Simulation summary

1. TaTcIrAl [F-43m]: r²SCAN+SOC density of states within about 0.4 eV of the Fermi energy 0.047 states/eV per atom
2. Mg3Ir2RhSn3 [P-62m], Rh_i^× defect, 27-atom cell, chemical potentials of the pure elements: MS-PBEl (remark: doubtful: it includes the strain energy of another functional's geometry) formation energy 1.72 eV
3. Zr2CoS4 [Cm], (010) surface plane, film thickness 3.6 Å: HSE12s net spin moment 0.14 μB/atom
4. CoCu [R-3m], (11-20) surface, 5.0 Å film: r2SCAN meta-GGA net spin moment 0.96 μB/atom
5. Ca3Pd4Bi2 [C2/m], Vac_Pd^× defect (10-fold site), calculated in a cell of 36 atoms: vdW-DF-cx density of states within about 0.4 eV of the Fermi energy 0.370 states/eV per atom
6. Ag2ZnIn2S5 [Cm]: PET-OMAD-S (machine-learned potential) (remark: without LO-TO splitting) maximum zone-center phonon frequency (no LO-TO splitting) 342 1/cm
7. B2PAs [I-42d], (110) surface plane, film thickness 6.6 Å: r2SCAN meta-GGA electron affinity χ 4.92 eV
8. Ti4RuAg [P4/mmm], (110) surface plane, film thickness 6.4 Å: r²SCAN+D3(BJ)-ATM surface energy σ 2.40 J/m^2
9. Ti3Ni [Imm2], Fe substituting for Ni, 1 in 9: DFT (PBEsol) density of states within about 0.4 eV of the Fermi energy 1.192 states/eV per atom
10. Cs2Rb2OAt2 [I4/mmm]: HSE06 hybrid DFT computed minimum direct band gap 2.022 eV, hole conductivity effective mass (directional harmonic mean) 1.621 m0
11. VRu3 [P63/mmc], (0001) surface plane, film thickness 4.2 Å: r²SCAN+SOC surface energy σ 2.35 J/m^2
12. Cd7HgS2Se6 [P3m1], Vac_S^× defect (next to 4 Cd), 32-atom cell, chemical potentials of the pure elements: GAM (remark: doubtful: it includes the strain energy of another functional's geometry) formation energy 1.98 eV
13. Sc2Pt2Ga [Immm], (100) surface plane, film thickness 6.3 Å: optB88-vdW computed energy gap 0.00 eV
14. Ge2TeSe [P2/m]: DFT-LDA (remark: doubtful: it includes the strain energy of another functional's geometry) energy relative to the composition-weighted average of GeTe and GeSe in their R-3m forms 7.339 meV per atom
15. PtFeO2, (11-20) surface slab, around 8 Å in thickness, indices relative to the ordered structure's axes: r2SCAN meta-GGA (remark: doubtful) electron work function 4.64 eV
16. Rb2WBr6 [Fm-3m]: r2SCAN meta-GGA lattice parameter a 10.51 Å, density 4.774 g/cm3, average nearest-neighbour interatomic distance 2.793 Å, shortest interatomic contact 2.529 Å [observed: a = 10.5 Å (cubic)]
17. PrAlH6 [R-3m], (11-20) surface plane, film thickness 15.7 Å: MACE-MPA-0 (machine-learned potential) surface energy σ 0.39 J/m^2
18. Ba2Sr2SnS5 [Cm]: r2SCAN meta-GGA (remark: doubtful: the cell and its end members may not have kept one structure) energy relative to the composition-weighted average of Sr4SnS5 and Ba4SnS5 in their I4/m forms 8.222 meV per atom
19. Co2Se3 (cobalt(III) selenide) [R-3c]: DFT-LDA volume 15.5 Å³ per atom
20. InSb3STe5 [Cm]: r²SCAN+D3(BJ) formation energy -0.23 eV/atom
21. BaCuSn [P-6m2], Sn_i^× defect, 24-atom cell, chemical potentials of the pure elements: r²SCAN+SOC (remark: doubtful: it includes the strain energy of another functional's geometry) formation energy 0.05 eV
22. TiCoSi [P21/m]: vdW-DF2 (remark: doubtful: it includes the strain energy of another functional's geometry) formation energy -0.50 eV/atom
23. LaNiAl4Ge2 [R-3m]: PET-OMat-S (machine-learned potential) (remark: without LO-TO splitting) maximum zone-center phonon frequency (no LO-TO splitting) 315 1/cm
24. HfZr2SnSe8 [P-3m1]: r²SCAN+D3(BJ) computed widest band gap in the vicinity of the Fermi level 0.638 eV, computed energy of the lowest unoccupied state relative to the highest occupied state 0.638 eV
25. Ni3AuBi8 [R-3]: DFT (PBEsol) (remark: without LO-TO splitting) maximum zone-center phonon frequency (no LO-TO splitting) 201 1/cm
26. HfPt4S4Se6 [C2/m], freestanding sheet, 1 layer thick: N12 IP 5.48 eV
27. wolframite-type magnesium tungstate [P2/c], Hf_W defect, on 1 of 8 sublattice sites: HSE06 hybrid DFT ΔE_sub 1.37 eV
28. ZrVSb [I4/mmm], (001) surface plane, film thickness 14.3 Å: r²SCAN+D3(BJ)-ATM density of states within about 0.2 eV of the Fermi energy 0.716 states/eV per atom
29. ZrNbO4 [C2/m], (001) surface, 6.4 Å film: DFT (PBEsol) (remark: doubtful: a missing or small moment may come from starting with too little spin, or none) surface energy σ 0.92 J/m^2
30. Sc3Hf2ZrN6 [C2/m]: HSEsol density of states within about 0.4 eV of the Fermi energy 0.207 states/eV per atom
31. NaAgCl6 [P-1], Vac_Cl^× defect (3-fold site), 32-atom cell, chemical potentials of the pure elements: rVV10 formation energy 1.14 eV
32. 6H-zinc sulphide, Hg_Zn defect (site 1 of 3), doped with 4.17% mercury: DD-r²SCANH computed widest band gap in the vicinity of the Fermi level 3.591 eV, computed energy of the lowest unoccupied state relative to the highest occupied state 3.591 eV [observed: undoped ZnS (6H, P63mc): band gap = 3.84 eV]